Computed values

## Ir₃AgCu₂Al₂ in Pmmm
HSE results
Debye characteristic temperature from elastic data: 365.1 K

## LiZn₂AlSe₄ in I4̄
GGA-PBEsol results
Debye characteristic temperature from elastic data: 267.8 K

## VIr in P4/mmm, constrained to the VCu lattice
HSE results
Debye characteristic temperature from elastic data: 343.4 K

## NbNiMo₄ in Cmmm, constrained to the NbWMo₄ lattice
HSE results
Debye characteristic temperature from elastic data: 333.7 K

## CrCu3 in Pm-3m
GGA-PBEsol results
remark: not the ground state
Debye characteristic temperature from elastic data: 368.6 K

## La₄SbAs₂Te in P2/m
GGA-PBEsol results
Debye characteristic temperature from elastic data: 252.3 K

## RbGdSeS in P2/m, constrained to the CsGdSeS lattice
GGA-PBEsol results
Debye characteristic temperature from elastic data: 217.2 K

## Au2SiSe3 in Cc
r²SCAN results
Debye characteristic temperature from elastic data: 157.7 K

## RbScTe2 in P63/mmc
r²SCAN results
Debye characteristic temperature from elastic data: 207.2 K

## Mg2HgSe2Te in Cm
GGA-PBEsol results
Debye characteristic temperature from elastic data: 178.1 K

## Pd2ZrPb3 in Fmm2
HSE results
Debye characteristic temperature from elastic data: 170.1 K

## AsNO in Cc
r²SCAN results
Debye characteristic temperature from elastic data: 364.7 K

## TiZr₂C₂ in Immm, constrained to the HfZr₂C₂ lattice
GGA-PBEsol results
Debye characteristic temperature from elastic data: 549.5 K

## Pd₂CuAuZn in Cmcm
GGA-PBEsol results
Debye characteristic temperature from elastic data: 271.4 K

## common salt in R3m
GGA-PBEsol results
Debye characteristic temperature from elastic data: 128.4 K
expt.: NaCl (phase not stated): Debye temperature 281 K (25 to 664 K, calorimetric, mean value fitted over temperature range)

## NbV2Sb in Ama2
r²SCAN results
Debye characteristic temperature from elastic data: 419.6 K

## Hf₂CrAg in P4/mmm
r²SCAN results
Debye characteristic temperature from elastic data: 233.1 K

## AlBSb2 in R3m
GGA-PBEsol results
Debye characteristic temperature from elastic data: 321.4 K

## VFeGa in I4mm
HSEsol results
Debye characteristic temperature from elastic data: 487.0 K

## Ni3Fe in Pmmm
PET-OMat-S (machine-learned potential) results
Debye characteristic temperature from elastic data: 478.4 K
expt.: Ni3Fe (phase not stated): Debye temperature 400 K (calorimetric, approximate value, specific heat)

## Y₅CSe₄ in I4/m
r²SCAN results
Debye characteristic temperature from elastic data: 347.5 K

## TaAu3 in I4/mmm
GGA-PBEsol results
Debye characteristic temperature from elastic data: 227.0 K

## MoNi₃ in Pmmn
GGA-PBEsol results
Debye characteristic temperature from elastic data: 475.7 K

## Na₂YBiTe₄ in P2/m
GGA-PBEsol results
Debye characteristic temperature from elastic data: 186.7 K

## Sc₅Si₄ in C2/m
GGA-PBEsol results
Debye characteristic temperature from elastic data: 552.2 K

## ZrTiPd₂Si₂ in P4̄m2
GGA-PBEsol results
Debye characteristic temperature from elastic data: 398.1 K

## Zr₂BC in Cmcm
r²SCAN results
Debye characteristic temperature from elastic data: 659.1 K

## Ba₅Cd in C2/m
HSE results
Debye characteristic temperature from elastic data: 115.0 K

## FrRb2Ag3Sb2 in R-3m
GGA-PBEsol results
Debye characteristic temperature from elastic data: 134.6 K

## In₃S₄ in Cmmm, constrained to the Sc₃S₄ lattice
GGA-PBEsol results
Debye characteristic temperature from elastic data: 358.0 K

## CoRhAs₂ in P2₁/m
r²SCAN results
Debye characteristic temperature from elastic data: 400.4 K

## VCuIn₂ in P4/mmm
N12 results
Debye characteristic temperature from elastic data: 309.7 K